{"compound": "RbKAlF5", "space_group": "Pmmm", "system": "+4.5% shear, axes [010] and [100]", "method": "r²SCAN+D3(BJ)", "lowest optical phonon at the zone centre (negative if imaginary) [cm⁻¹]": 75.30, "mean electronic relative permittivity": 1.852, "long-wavelength refractive index (mean over directions)": 1.361}
{"compound": "KRb2TlCl6", "space_group": "R-3", "method": "SG4", "formation energy [eV/atom]": -1.44}
{"compound": "NbNi2Ga", "space_group": "P4/mmm", "method": "DFT (PBEsol)", "remark": "without LO-TO splitting", "highest zone-center phonon frequency [cm-1]": 246}
{"compound": "FeIn", "space_group": "Pm-3m", "method": "DFT (LDA)", "formation energy [eV/atom]": 0.25}
{"compound": "HfPd2Ag", "space_group": "P4/mmm", "method": "TM", "density of states within about 0.2 eV of the Fermi level [states/eV per atom]": 0.807, "mean Fermi velocity [10⁵ m/s]": 3.650}
{"compound": "MoRu2Cu", "space_group": "I4/mmm", "method": "DFT (PBEsol)", "phonon-limited resistivity at 300 K [μΩ cm]": 24.5}
{"compound": "ordered GaP0.5Sb0.5", "space_group": "R3m", "system": "ε_biax = -2.4% in the (0001) plane", "method": "revPBE0+SOC", "calculated smallest direct gap [eV]": 0.744, "energy relative to the unstrained cell [meV/atom]": 13.76, "mean in-plane stress, positive in tension [GPa]": -3.876}
{"compound": "Na2TlPO4", "space_group": "I-42m", "method": "SevenNet-l3i5+D3(BJ) (machine-learned potential)", "bulk modulus [GPa]": 54}